RbIn2NpBr6 (R3) was studied in r2SCAN+U, where its average volume of rubidium atoms by Bader partitioning equals 29.1 Å3, its average volume of indium atoms by Bader partitioning equals 34.0 Å3, its average volume of neptunium atoms by Bader partitioning equals 22.6 Å3 and its average volume of bromine atoms by Bader partitioning equals 43.4 Å3.

SrPtZn2 (Pnma, orthorhombic) was studied in r²SCAN, where its abs. cross section per particle volume (small sphere in water, 400–700 nm) equals 20 μm²/μm³ and its abs. cross section per particle volume (small sphere in water, 700–1350 nm) equals 5.8 μm²/μm³.

magnesium orthotellurate (Mg3TeO6) (R-3, rhombohedral) was studied in r²SCAN, where its shear modulus μ equals 76.9 GPa, its tensile modulus equals 194 GPa, its lateral contraction ratio ν equals 0.26, its ρ equals 4.47 g/cm^3, its modulus of hydrostatic compression equals 137 GPa and its universal anisotropy index A^U equals 0.48. Experiment gives Mg3TeO6 (R-3) a density of 4.47 g/cm³ (rhombohedral Mg3TeO6 type, X-ray density).

Na4PmTb3Te8 (R-3m) was studied in r2SCAN+rVV10, where its atomic volume equals 31.5 Å³ per atom.

Ir4Al8B (I41/acd, tetragonal) was studied in r²SCAN, where its number of 5d electrons per iridium atom in filled states equals 8.1, its DOS-weighted average of E − EF over occupied Ir 5d states equals -3.30 eV, its number of 3p electrons per aluminum atom in filled states equals 2.1, its DOS-weighted average of E − EF over occupied Al 3p states equals -3.85 eV, its number of 2p electrons per boron atom in filled states equals 2.3 and its DOS-weighted average of E − EF over occupied B 2p states equals -5.00 eV.

Within r²SCAN, β-neodymium is found to have a number of 5d electrons per neodymium atom in filled states of 2.2 and a DOS-weighted average of E − EF over occupied Nd 5d states of -0.96 eV.

Within r²SCAN, CsTlZnF6 (Imma) is found to have a number of 5p electrons per cesium atom in filled states of 6.0, an occupied Cs 5p band center relative to the valence band maximum of -6.21 eV, a number of 6s electrons per thallium atom in filled states of 0.6, an occupied Tl 6s band center relative to the valence band maximum of -6.19 eV, a number of 6p electrons per thallium atom in filled states of 0.5 and an occupied Tl 6p band center relative to the valence band maximum of -4.01 eV.

Fr3(HSeO4)(SeO4) (Cm) was studied in r²SCAN, where its number of 1s electrons per hydrogen atom in filled states equals 0.4, its occupied H 1s band center relative to the valence band maximum equals -7.11 eV, its number of 4p electrons per selenium atom in filled states equals 1.4, its occupied Se 4p band center relative to the valence band maximum equals -4.95 eV, its number of 2p electrons per oxygen atom in filled states equals 4.9 and its occupied O 2p band center relative to the valence band maximum equals -1.99 eV.

Ca2AuN (R3m) was studied in r²SCAN, where its shear modulus μ equals 32.1 GPa, its tensile modulus equals 81.8 GPa, its lateral contraction ratio ν equals 0.28, its ρ equals 6.01 g/cm^3, its modulus of hydrostatic compression equals 60.9 GPa and its universal anisotropy index A^U equals 0.05.

Within r²SCAN, ordered LaIr2Sn1.5Ge0.5 (P-4m2, tetragonal) is found to have a bulk modulus B of 141 GPa.

Within r2SCAN+U, NaVH3BP2O10 (C2/c) is found to have a principal component of the electric field gradient at the phosphorus site of 2.90 ×10²¹ V/m² and a P quadrupolar asymmetry parameter ηQ of 0.31.

Sr2Al7Si (P-4m2) was studied in r²SCAN, where its average volume of strontium atoms by Bader partitioning equals 19.7 Å3, its average volume of aluminum atoms by Bader partitioning equals 21.6 Å3 and its average volume of silicon atoms by Bader partitioning equals 29.7 Å3.

Within r²SCAN, NbMo2Si6 (C222, orthorhombic) is found to have a Fermi-level DOS projected onto Nb 4d orbitals (per eV per Nb atom) of 0.55, a Fermi-level DOS projected onto Mo 4d orbitals (per eV per Mo atom) of 0.62 and a Fermi-level DOS projected onto Si 3p orbitals (per eV per Si atom) of 0.046.

Within r²SCAN, Ti3GaC (Cmmm) is found to have a logarithmic volume derivative of the magnetic moment of 1.34 and a modulus of hydrostatic compression of 148 GPa.

Within r2SCAN+rVV10, Cu2SnI4 (C2/m, monoclinic) is found to have a number of 3d electrons per copper atom in filled states of 9.8, an occupied Cu 3d band center relative to the valence band maximum of -1.59 eV, a number of 5s electrons per tin atom in filled states of 2.0, an occupied Sn 5s band center relative to the valence band maximum of -5.92 eV, a number of 5p electrons per tin atom in filled states of 1.7 and a number of 5p electrons per iodine atom in filled states of 5.3.

Within r2SCAN+rVV10, Cs3Tl2Cl9 (R-3c) is found to have a principal component of the electric field gradient at the cesium site of 1.36 ×10²¹ V/m², a Cs quadrupolar asymmetry parameter ηQ of 0.22, a Cs quadrupolar coupling constant CQ (absolute value) of 0.113 MHz, a highest-frequency Cs NQR line of 0.024 MHz, a principal component of the electric field gradient at the thallium site of 12.0 ×10²¹ V/m² and a Tl quadrupolar asymmetry parameter ηQ of 0.00.

NbPd2Se3 (P21/m, monoclinic) was studied in r2SCAN+rVV10, where its abs. cross section per particle volume (small sphere in water, 400–700 nm) equals 11 μm²/μm³ and its abs. cross section per particle volume (small sphere in water, 700–1350 nm) equals 5.8 μm²/μm³.

LiCa2CuN2 (P42/mnm, tetragonal) was studied in r2SCAN + SOC, where its SOC-corrected r2SCAN band gap equals 1.26 eV.

Ba3TiSn2O9 (P-3m1, trigonal) was studied in r²SCAN, where its average volume of barium atoms by Bader partitioning equals 21.1 Å3, its average volume of titanium atoms by Bader partitioning equals 7.0 Å3, its average volume of tin atoms by Bader partitioning equals 9.6 Å3 and its average volume of oxygen atoms by Bader partitioning equals 12.8 Å3.

Within r²SCAN, Sc3Sn (Pm-3m) is found to have a magnitude of the Sc spin magnetic moment with spin-orbit coupling of 0.65 Bohr magnetons and a total spin mag. moment incl. SO coupling of 2.65 μB per formula unit.

Within r²SCAN, Ti5Mn4 (P-3m1, trigonal) is found to have an average volume of titanium atoms by Bader partitioning of 11.9 Å3 and an average volume of manganese atoms by Bader partitioning of 18.4 Å3.

Ba3SrY2Sb2O12 (R3) was studied in HSE, where its calculated band gap equals 5.72 eV.

Within r²SCAN, Ba3In2OsO9 (Immm, orthorhombic) is found to have a m(Os) of 0.89 Bohr magnetons.

FeCoGaSi (F-43m, cubic) was studied in r²SCAN, where its maximum sphere-projected spin moment equals 1.19 Bohr magnetons.

Within r2SCAN+rVV10, NpHf2Se6 (C2/m, monoclinic) is found to have a magnitude of the Np spin magnetic moment with spin-orbit coupling of 2.86 Bohr magnetons.

dicesium selenide (Cs2Se) (Fdd2, orthorhombic) was studied in r2SCAN+rVV10 shifted to the HSE06 gap, where its RI (long-wavelength limit) equals 1.95, its ε_inf equals 3.81, its index of refraction at 589 nm equals 2.06, its Δn(λ → ∞) equals 0.035, its Δn(589 nm) equals 0.035 and its constringence equals 10.

C16H34Cu2N8O2PtS4 (P-1) was studied in r2SCAN+rVV10, where its NV (300 K) equals 4.2e+20 per cm³, its ΔE to next VB (same spin) equals 0.19 eV and its absolute energy difference between the majority- and minority-spin VBMs equals 0.39 eV.

Within r²SCAN, Zr4O (R-3, rhombohedral) is found to have a heat of formation of -1.22 eV atom⁻¹.

Li3PaV2S6 (C2/m, monoclinic) was studied in r²SCAN, where its ΔE to next VB (same spin) equals 0.00 eV.

Within r2SCAN+U, BiNiIrO6 (P42nm, tetragonal) is found to have a number of 5d electrons per iridium atom in filled states of 6.3, an occupied Ir 5d band center relative to the valence band maximum of -4.23 eV, a number of 2p electrons per oxygen atom in filled states of 4.9 and an occupied O 2p band center relative to the valence band maximum of -3.50 eV.

Within r2SCAN+rVV10, C3H5N3O8 (Cmc21, orthorhombic) is found to have an average volume of carbon atoms by Bader partitioning of 7.1 Å3, an average volume of hydrogen atoms by Bader partitioning of 5.0 Å3, an average volume of oxygen atoms by Bader partitioning of 14.9 Å3 and an average volume of nitrogen atoms by Bader partitioning of 5.9 Å3.

Cd2As2PI (C2/c) was studied in r2SCAN+rVV10, where its principal component of the electric field gradient at the phosphorus site equals -7.26 ×10²¹ V/m², its P quadrupolar asymmetry parameter ηQ equals 0.84, its principal component of the electric field gradient at the iodine site equals -19.2 ×10²¹ V/m², its I quadrupolar asymmetry parameter ηQ equals 0.06, its I quadrupolar coupling constant CQ (absolute value) equals 319 MHz and its highest-frequency I NQR line equals 95.6 MHz.